DFT results

Q: What does r2SCAN+rVV10 give for the (203) surface plane of scandium indium sulfide ScIn4S7 (C2/m, monoclinic)?
A: The surface energy γ is 0.46 J/m^2.

Q: What does Boltzmann equation in PET-MAD, on a structure that the potential relaxed and DFT didn't, with Hg's mass set to 9 give for HgBe5Pd2Te8 (P-4m2) (temperature: 300, mass of: Hg, mass: 9.0)?
A: The direction-averaged lattice thermal conductivity κ_lat at 300 K from the phonon BTE with a machine learning potential and one element's atomic mass altered is 6.79 W m⁻¹ K⁻¹, the κL along the highest-κL direction with one element's mass modified (BTE, MLIP, 300 K) is 9.39 W m⁻¹ K⁻¹, the lattice thermal conductivity along the least conductive direction at 300 K (BTE, machine-learned potential, atomic mass of one element changed) is 1.59 W m⁻¹ K⁻¹, the ratio of κph along the most conductive direction to that along the least conductive at 300 K with one element assigned a different mass (Boltzmann transport, ML force field) is 5.89, the isotopically pure κ_lat at 300 K (orientational average, phonon BTE, machine-learned force field, mass substitution on one element) is 7.52 W m⁻¹ K⁻¹ and the mean frequency-normalised phonon broadening at 300 K from Boltzmann transport using an ML force field with one element's atomic mass artificially changed is 1.33 %.

Task: estimate the phonons at Γ and the response to a field (r2SCAN) result for K2TlGaSn4 intermetallic (Cc, monoclinic) (temperature: 600, bands: hse06, carriers: holes, doping: 19).
Answer: low-frequency dielectric constant used as input to AMSET 30.4 and effective POP energy 8 meV

Q: What does r2SCAN linear response, Monte Carlo give for SrLa3Mn4Sn4 intermetallic (P4/nmm, tetragonal) (transition: Néel)?
A: The T_N (linear response) is 300 K.

Q: What does MPB, on r2SCAN with the gap of G0W0@r2SCAN give for zircon-type TaBO4 (gap: G0W0)?
A: The minimum wavelength for anomalous GVD in a waveguide is 494 nm.

Task: estimate the r²SCAN result for SnSb4As3 (R3m, rhombohedral).
Answer: root-mean-square Fermi speed ⟨v_F²⟩^(1/2) 6.30 10⁵ m/s

Q: What does r²SCAN give for Cs4ZnGa2SnTe8 (Cc, monoclinic)?
A: The shear modulus is 8 GPa and the Young's modulus is 21 GPa.

Q: What does r²SCAN give for the (101) surface of KCaH3 (Pnma)?
A: The surface energy γ is 0.38 J/m^2.

Q: What does r²SCAN give for the scandium zirconium nitride Sc6ZrN7 (C2/m, monoclinic)?
A: The phonon-limited resistivity at 300 K along the most conductive direction (r2SCAN) is 13.01 μΩ-cm, the r2SCAN electrical resistivity anisotropy ratio (max/min) is 1.19, the Ziman resistivity ρe-ph at T = 77 K (r²SCAN) is 0.38 μΩ-cm, the relative temperature coefficient of the electron-phonon resistivity, d(ln ρ)/dT, at 300 K is 0.543 % per K, the r2SCAN Drude scattering time τ at 300 K is 23.5 fs and the r2SCAN plasma frequency is 3.89 eV.

Task: estimate the r2SCAN+rVV10 result for Cs2RbAg2GaS4 (P21/c, monoclinic).
Answer: B0 21 GPa

Task: estimate the r2SCAN+rVV10 result for the NF3 (111) surface (P213, cubic).
Answer: surface energy γ 0.06 J/m^2

Q: What does GGA-PBEsol give for the calcium indium oxide Ca3InO4 (Pm-3m, cubic) (wavelength: 633, thickness: 10)?
A: The redness (a*) is -5, the CIE b* is -19, the CIE 1976 a,b chroma is 19, the flat-surface solar absorptance is 66 %, the luminous transmittance in daylight (10 nm film) is 95 % and the width of the spectral range with hyperbolic behavior is 0.00 eV.

Q: What does r²SCAN give for the lithium lutetium titanium oxide LiLuTi2O6 (R3, rhombohedral)?
A: The shear modulus is 69 GPa and the Young's modulus is 172 GPa.

Task: estimate the Boltzmann equation in the hybrid HSE06 result for MgCrP2O7 (P-1, triclinic) (temperature: 600).
Answer: mean ratio of phonon linewidth to phonon frequency at 600 K from the Boltzmann equation with HSE06 force constants 4.52 % and κC/(κP + κC) at 600 K (phonon BTE, HSE06) 30.39 %

Task: estimate the r2SCAN+rVV10 result for rock-salt TmS.
Answer: shear modulus 54 GPa and Young's modulus 139 GPa

Task: estimate the r2SCAN+U+rVV10 result for the tantalum vanadium oxide TaVO5 (Pnma, orthorhombic).
Answer: shear modulus 36 GPa and Young's modulus 89 GPa

Task: estimate the r²SCAN result for the copper tungsten oxide Cu2WO4 (P-1, triclinic).
Answer: magnetic moment 0.00 μ_B/atom

Task: estimate the r²SCAN result for ZnAlAsSe (R3m, rhombohedral).
Answer: formation energy from the elements -0.74 eV per atom

Task: estimate the GGA-PBEsol result for the (331) surface plane of VNiBe2 intermetallic (Fm-3m, cubic).
Answer: surface energy γ 2.63 J/m^2

Task: estimate the r²SCAN result for the manganese iron germanide MnFeGe (I4mm, tetragonal).
Answer: magnetic moment 1.86 μ_B/atom

Q: What does HSE give for the iron ruthenium oxide Fe3RuO6 (R3, rhombohedral)?
A: The calculated minimum direct energy gap is 1.58 eV.

Q: What does r2SCAN+rVV10 give for the sodium sulfide Na2S3 (Cmc21, orthorhombic)?
A: The pressure derivative of the average refractive index (dn/dP) is 46.32 10⁻³ per GPa, the maximum stress-optic constant C is 57.8 per TPa, the max. AOFM for longitudinal acoustic waves is 88.39 10⁻¹⁵ s³/kg and the max. Brillouin FOM (n⁷p²/ρv) is 3536.9 10⁻⁹ m² s/kg.

Task: estimate the r2SCAN+rVV10 result for the (110) surface plane of silver gold tantalum sulfide Ag2AuTaS4 (Pmn21, orthorhombic).
Answer: surface energy γ 0.30 J/m^2

Task: estimate the GGA-PBEsol result for Cs2Co2PtTe6 (P21/c).
Answer: crystal density 6.56 g/cm3 and decomposition energy ΔEd (compound minus competing phases) 48 meV atom⁻¹